Calculated properties

According to the bands' velocities (r²SCAN, with PBEsol's spin-orbit correction), LiSc2Pt2 intermetallic [Immm] has an ωp (r2SCAN + SOC correction, if any) of 3.09 eV.
According to Boltzmann equation in r²SCAN+rVV10, CoNbO4 (cobalt niobium oxide) [I41md] (temperature: 300) has an average lattice thermal conductivity at 300 K (r2SCAN+rVV10) of 11.7 W/mK, a lattice thermal conductivity along the least conductive direction at 300 K (BTE, r2SCAN) of 11.14 W/mK, a max-to-min anisotropy ratio of the phonon thermal conductivity at 300 K from r²SCAN BTE calculations of 1.07, a mean phonon Γ/ω at 300 K (r2SCAN BTE) of 1.54 % and a proportion of κL due to wave-like phonon tunnelling at 300 K (Boltzmann equation, r2SCAN) of 4.29 %.
According to DFT (r2SCAN), Sm6MgGe2S14 [P3] has an atomic volume of 22.1 A^3/atom.
At the r²SCAN+rVV10 level, Na4SnO3 (sodium tin oxide) [Cc] shows a formation energy from the elements of -1.56 eV per atom.
At the r²SCAN+rVV10 level, Sr4ZrN4 (strontium zirconium nitride) [P-1] shows a formation energy from the elements of -1.18 eV per atom.
According to DFT (r2SCAN), the (012) surface of BaTi4O9 [Pmmn] has a surface energy per unit area of 0.82 J m-2.
At the r²SCAN+rVV10 level, BaAu2S2 (barium gold sulfide) [I41/amd] shows a formation energy from the elements of -1.07 eV per atom.
At the DFT (PBEsol) level, SrSc2O2 (strontium scandium oxide) [I4/mmm] shows an incompressibility of 44 GPa.
At the DFT (r2SCAN) level, a (010) slab of RuIr3O8 (ruthenium iridium oxide) [Immm] shows a surface energy per unit area of 1.69 J m-2.
According to Boltzmann equation in r²SCAN+rVV10, Ge5Te6 [Pm] (temperature: 300) (remark: without scattering by electrons; metallic, and in good metals electrons carry most of the heat; the lattice part leaves out scattering by electrons, so may be too high) has a direction-averaged lattice contribution to the thermal conductivity at 300 K from Boltzmann transport theory at the r2SCAN level of 1.16 W/mK, a smallest principal value of the lattice thermal conductivity tensor at 300 K from r²SCAN with van der Waals interactions of 0.352 W/mK and a max-to-min anisotropy ratio of the phonon thermal conductivity at 300 K from r²SCAN BTE calculations of 5.28.
According to r²SCANh, LuCuS2 (lutetium copper sulfide) [P3m1] has a formation energy from the elements of -1.61 eV per atom.
According to r²SCAN with independent particles and G0W0's gap, at long wavelengths, Zn2WO4 [Imm2] (gap: G0W0, wavelength: 248, thickness: 500) has an independent-particle refractive index in the long-wavelength limit of 2.35 and an independent-particle birefringence Δn in the long-wavelength limit of 0.511.
According to DFT (r2SCAN), Hf2Mn3Ir intermetallic [R-3m] has an incompressibility of 140 GPa.
At the DFT (r2SCAN) level, Bi6CoO12 (bismuth cobalt oxide) [P-1] (remark: without scattering by spins) shows a lattice thermal conductivity along the a axis at 300 K from the Boltzmann transport equation with r2SCAN of 1.12 W/mK, a κph(300 K) parallel to b from the Peierls–Boltzmann equation at the r²SCAN level of 0.88 W/mK, a lattice thermal conductivity along the c axis at 300 K (BTE, r2SCAN) of 0.86 W/mK, a directionally averaged lattice thermal conductivity κl at 300 K for a monoisotopic composition (Peierls–Boltzmann equation, r2SCAN) of 0.96 W/mK and a phonon thermal conductivity κph in the direction where it is highest, from the Boltzmann equation with r2SCAN at 300 K of 1.14 W/mK.
At the DFT (r2SCAN) level, Nb5Si3B [P63/mcm] shows a density of 6.99 g/cc, a signed distance to the hull of all other phases (positive above) of -6 meV/atom, a cohesion energy of 6.57 eV per atom and an electronic DOS g(EF) of 0.46 per eV per atom.
At the ensemble Monte Carlo (on r²SCAN's valleys corrected by HSE06) level, Ag2BeGeO4 [Pc] (bands: hse06, direction: fastest, kelvin: 600, field: 100, length: 50) shows an electron peak velocity v_peak at 600 K of 1.823 10⁷ cm/s, an electric field to reach 90% of the maximum electron drift velocity at 600 K of 360 kV/cm, an electron drift velocity at 100 kV/cm and 600 K of 0.52 10⁷ cm/s, an electron ⟨E⟩ at 100 kV/cm, 600 K of 0.090 eV, a transient electron drift velocity averaged over the initial 50 nm at 100 kV/cm and 600 K of 0.49 10⁷ cm/s and an electron mobility parallel to the electric field at 600 K (Monte Carlo) of 54 cm² V⁻¹ s⁻¹.
According to r²SCAN+rVV10, the (001) surface of Cd2TeSe [P-4m2] has a surface energy per unit area of 0.50 J m-2.
According to Boltzmann equation in r²SCAN, Ac5Rh2O12 [C2/m] has a proportion of κL due to wave-like phonon tunnelling at 300 K (Boltzmann equation, r2SCAN) of 4.24 % and a mean phonon Γ/ω at 300 K (r2SCAN BTE) of 1.20 %.
At the HSEsol level, wurtzite magnesium telluride shows a calculated smallest valence-to-conduction band separation at the same k-point of 3.28 eV, a calculated fundamental gap including spin–orbit effects of 3.00 eV, a density of 3.81 g/cc and a signed distance to the hull of all other phases (positive above) of -475 meV/atom. In experiments on it, the band gap is 3.49 eV (β, wurtzite, direct) and the density is 3.85 g/cm³ (wurtzite).
According to r²SCAN+rVV10, the (011) surface of NbICl3 [Immm] has a surface energy per unit area of 0.11 J m-2.
At the r²SCAN+rVV10 level, NiGaSn intermetallic [F-43m] shows a formation energy from the elements of -0.26 eV per atom.
According to r²SCAN+rVV10, Ni3GaTe2 (nickel gallium telluride) [P63/mmc] has an incompressibility of 57 GPa.
At the derived from displacements and Berry phases for the dielectric response (r²SCAN+U+rVV10) level, Y3WO7 (yttrium tungsten oxide) [Cmcm] shows an ω_min of the polar optical modes of 57 cm⁻¹.
According to HSE06+D3, AlTe (aluminum monotelluride) [R-3m] has a formation energy from the elements of -0.39 eV per atom.